Simulation summary

Mn2SSe2, nanosheet, two layers, parallel, Se over S | HSE06 hybrid DFT | net spin moment: 1.60 Bohr magnetons per atom
CoPt2Al2 (Imm2) | r2SCAN meta-GGA | cell volume per atom: 13.7 Å³/atom